{"compound": "hexagonal Zn2Sn3O8", "space_group": "P6_3mc", "method": "r2SCAN meta-GGA", "B0 [GPa]": 141}
{"compound": "monoclinic La6Pt2Se3S", "space_group": "C2/m", "method": "r2SCAN+rVV10", "volume [Å^3/atom]": 28}
{"compound": "CoCr2Se4", "space_group": "C2/m", "method": "r2SCAN meta-GGA", "electron effective mass along b [m₀]": 3.0, "electron effective mass along the a axis [m₀]": 11}
{"compound": "rhombohedral Li2CoSn3O8", "space_group": "R-3m", "method": "r2SCAN+U", "Néel temperature [K]": 9.1, "TMF [K]": 14, "Weiss constant θ [K]": -17, "energy span of the magnon dispersion [meV]": 2.6, "spin-wave velocity along the fastest direction [km/s]": 2.0, "slowest magnon speed [km/s]": 0.79}
{"compound": "rhombohedral K3GdBr3Cl3", "space_group": "R3", "method": "r2SCAN+rVV10", "elastic constant C15 [GPa]": -1.0}
{"compound": "monoclinic Sr2YMn2O7", "space_group": "P2_1/m", "method": "r2SCAN+U", "average partial charge on strontium by Bader partitioning [e]": 1.60, "average partial charge on yttrium by Bader partitioning [e]": 2.21, "average partial charge on manganese by Bader partitioning [e]": 1.89, "average partial charge on oxygen by Bader partitioning [e]": -1.31}
{"compound": "monoclinic NaLiMnO3", "space_group": "C2/m", "method": "r2SCAN+U", "Vzz(Li) [×10²¹ V/m²]": 0.25, "η of the EFG at Li": 0.39, "modulus of the lithium nuclear quadrupole coupling e²Qq/h [MHz]": 0.243, "highest Li NQR frequency [MHz]": 0.125, "Vzz(Mn) [×10²¹ V/m²]": 1.79, "η of the EFG at Mn": 0.16}
{"compound": "orthorhombic Cu11Ga", "space_group": "Cmmm", "method": "r2SCAN meta-GGA", "remark": "metallic, and in good metals electrons carry most of the heat", "K/G": 2.99, "speed of longitudinal sound waves [km/s]": 5.01, "shear sound velocity [km/s]": 2.41, "Debye-averaged speed of sound [km/s]": 2.71, "Debye temperature TD [K]": 355, "κL,min [W/(m·K)]": 1.1}
{"compound": "cubic LiBa4U3O12", "space_group": "Im-3m", "method": "r2SCAN+U shifted to the HSE06 gap", "static index of refraction (electronic only)": 1.98, "electronic contribution to the dielectric constant": 3.91, "real part of the complex refractive index at 589 nm": 2.02, "Abbe coefficient": 37, "direct absorption edge (α = 1 μm⁻¹) [eV]": 4.66, "calculated absorption onset energy minus bandgap [eV]": 0.84}
{"compound": "BaAl4O7", "space_group": "C2/c", "method": "r2SCAN+SOC", "spin-splitting energy ΔE (VB) [meV]": 0.00, "coefficient α of the SOC-induced valence-band spin splitting [eV Å]": 0.00, "spin-orbit-induced spin splitting in the conduction band [meV]": 0.00, "spin-splitting strength α in the conduction band [eV Å]": 0.00}
{"compound": "orthorhombic Y2CoS", "space_group": "Cmcm", "method": "r2SCAN meta-GGA", "modulus of the sulfur nuclear quadrupole coupling e²Qq/h [MHz]": 1.44, "highest S NQR frequency [MHz]": 0.767}
{"compound": "hexagonal YPd6P4", "space_group": "P-6m2", "method": "r2SCAN meta-GGA", "unscreened Drude plasma energy [eV]": 3.02, "lowest principal unscreened plasma frequency [eV]": 2.58, "lowest plasmon energy [eV]": 17.38, "−ε1/ε2 at 633 nm": 0.12, "absorptance averaged over the solar spectrum in the opaque limit [%]": 45, "visible transmittance T_vis at a film thickness of 10 nm [%]": 37}
{"compound": "monoclinic CuAsO4", "space_group": "C2/m", "method": "r2SCAN+rVV10 shifted to the HSE06 gap", "calculated absorption onset energy minus bandgap [eV]": 0.25, "direct absorption edge (α = 10 μm⁻¹) [eV]": 2.58, "direct absorption coefficient at 589 nm [per μm]": 0.00, "ideal PCE at 0.5 μm absorber thickness (direct transitions only) [%]": 11.2}
{"compound": "rhombohedral PtAu2Sn3", "space_group": "R-3c", "system": "119Sn Mössbauer spectroscopy", "method": "r2SCAN meta-GGA", "Sn isomer shift relative to CaSnO3 or SnO2 [mm/s]": 2.09, "Mössbauer quadrupole splitting of tin [mm/s]": 0.56, "Vzz(Sn) [×10²¹ V/m²]": -6.71, "η of the EFG at Sn": 0.10}
{"compound": "monoclinic TlPbMnBr5", "space_group": "C2/c", "method": "r2SCAN+U+rVV10 shifted to the HSE06 gap", "direct absorption edge (α = 1 μm⁻¹) [eV]": 4.17, "calculated absorption onset energy minus bandgap [eV]": 0.16, "direct absorption edge (α = 10 μm⁻¹) [eV]": 4.40, "direct absorption coefficient at 589 nm [per μm]": 0.00, "ideal PCE at 0.5 μm absorber thickness (direct transitions only) [%]": 0.0}
{"compound": "orthorhombic TiAu4", "space_group": "Immm", "method": "r2SCAN meta-GGA", "volume [Å^3/atom]": 17}